DFT results

* Cu₂MnHfS₄ (space group I-42m), biaxially strained by +2% in the (010) plane, cell otherwise fixed: r2SCAN+rVV10 hole mass (harmonic mean over directions) 1.476 m_e, largest spin moment on one atom 4.385 μB
* CsSbTe₂ (space group R3m): TASK (remark: doubtful) hole mass (harmonic mean over directions) 1.490 m_e
* CaSnS₂ (space group Fd-3m): r²SCAN hole mass (harmonic mean over directions) 0.533 m_e, energy relative to the P4/mmm order 45.17 meV/atom
* Sn₃PtS₆Se₂ (space group P3m1): vdW-DF-C09 hole mass (harmonic mean over directions) 1.541 m_e
* MnS (space group R-3m), using the MnSe cell parameters: r2SCAN+rVV10 hole mass (harmonic mean over directions) 0.430 m_e, largest spin moment on one atom 4.441 μB; vs expt.: unstrained MnS (α, Fm-3m): ordered moment = 5 μB (for Mn, 4.2 K)
* beta-NaFeO2-type ZnGeN₂, under uniaxial strain of +2% in the [001] direction, other dimensions fixed: PBEsol+D3(BJ) hole mass (harmonic mean over directions) 0.464 m_e
* Mg₂GeO₄ (space group C2/m), using the Mg₂SnO₄ cell parameters: GGA-PBEsol (remark: doubtful: a control may not isolate what it is meant to, or may not be quite as described) hole mass (harmonic mean over directions) 2.528 m_e, median energy of the optical transitions 9.413 eV
* C8H12N4 (space group P-1), -1.2% uniaxial strain along [001]: rVV10 (remark: doubtful) hole mass (harmonic mean over directions) 7.320 m_e
* CHP₅O₃ (space group Cc): r²SCAN (remark: doubtful) hole mass (harmonic mean over directions) 1.393 m_e
* ordered BeZnS₀.₅Te₁.₅ (space group Pmm2), under 2 GPa: PBEsol+U hole mass (harmonic mean over directions) 0.297 m_e, median energy of the optical transitions 5.141 eV
* LiLuS₂ (space group R-3m), -1.5% biaxial strain parallel to (0001): r²SCAN hole mass (harmonic mean over directions) 0.549 m_e, energy relative to the unstrained cell 4.251 meV/atom, mean in-plane stress, positive in tension -2.394 GPa
* Mg₅BeNiSe₈ (space group Immm): TASK hole mass (harmonic mean over directions) 0.569 m_e
* Cd5ZnS3Se3 (space group P3m1), -2.25% biaxial strain in the (10-10) plane, other dimensions held: r²SCAN hole mass (harmonic mean over directions) 0.349 m_e, energy relative to the unstrained cell 12.26 meV/atom, mean in-plane stress, positive in tension -3.197 GPa
* Li₁₂As₂BiP (space group Imm2), -3.6% axial strain in the [010] direction: GGA-PBEsol (remark: doubtful) hole mass (harmonic mean over directions) 0.418 m_e
* C₄H₃BrN₂ (space group P2₁/c), under 2 GPa: r2SCAN+D3(BJ) hole mass (harmonic mean over directions) 1.514 m_e
* C₁₆H₄Cl₄N₄ (space group P-1), -0.5% biaxial strain parallel to (001): HSE06+D3(BJ) (remark: doubtful) hole mass (harmonic mean over directions) 1.210 m_e
* YIn3AlN5 (space group R3m): r2SCAN+D3(BJ)-ATM hole mass (harmonic mean over directions) 0.487 m_e
* MgSn₂PbTe₄ (space group P2/m): HSE (remark: doubtful: the gap is so narrow that the bands may be inverted) hole mass (harmonic mean over directions) 0.065 m_e
* ordered Mg₁.₅Zn₀.₅SnO₃ (space group P4mm): r2SCAN+D3(BJ) hole mass (harmonic mean over directions) 2.014 m_e
* Ge₄RuP₄ (space group P1), -1.5% axial strain in the [100] direction: r²SCAN hole mass (harmonic mean over directions) 1.077 m_e, energy relative to the unstrained cell 2.080 meV/atom, uniaxial stress, positive in tension -2.327 GPa
* SnWO₅ (space group C2), +3% axial strain in the [010] direction: r²SCAN hole mass (harmonic mean over directions) 3.157 m_e, energy relative to the unstrained cell 4.614 meV/atom, uniaxial stress, positive in tension 4.412 GPa
* LuBiC3N6 (space group R3), +1% biaxial strain in the (0001) plane: GGA-PBEsol hole mass (harmonic mean over directions) 1.488 m_e, energy relative to the unstrained cell 0.640 meV/atom, mean in-plane stress, positive in tension 0.805 GPa
* zinc-blende BeTe: WC hole mass (harmonic mean over directions) 0.277 m_e
* ZnGaAlSe₃Te (space group P1): GGA-PBEsol hole mass (harmonic mean over directions) 0.281 m_e
* Ta2O5 (space group Pmma): GGA-PBEsol hole mass (harmonic mean over directions) 1.765 m_e
* MgB₄ (space group Pnma), +2.4% biaxial strain parallel to (100): GLLB-SC hole mass (harmonic mean over directions) 0.362 m_e
* MgCl₂, freestanding sheet: WC hole mass (harmonic mean over directions) 0.948 m_e
* coesite (SiO₂), -1.6% axial strain in the [001] direction: r²SCAN hole mass (harmonic mean over directions) 3.301 m_e, energy relative to the unstrained cell 1.387 meV/atom, uniaxial stress, positive in tension -2.084 GPa
* Na₄K₂I₅Cl (space group C2/m): AM05 hole mass (harmonic mean over directions) 0.997 m_e
* CBr₄ (space group Cmc2₁): optB88-vdW hole mass (harmonic mean over directions) 1.176 m_e
* Sr₂TeSe₂ (space group I4/mmm): GLLB-SC hole mass (harmonic mean over directions) 0.675 m_e
* pyrite-type MgSe2 (space group Pa-3): rSCAN hole mass (harmonic mean over directions) 0.754 m_e